DFT results

Crystal  Space group  Method  Volume [Å³ per atom]
rhombohedral Ta-Co-Be compound Ta6Co6Be  R-3m, no. 166  r2SCAN  13.2
orthorhombic CsAl2I7 (cesium aluminum iodide)  Pnma, no. 62  r2SCAN  46.1
trigonal Cu3WSe5 (copper tungsten selenide)  P3, no. 143  r2SCAN+rVV10  20.2
monoclinic YAlSiO5  P2_1/c, no. 14  r2SCAN  12.4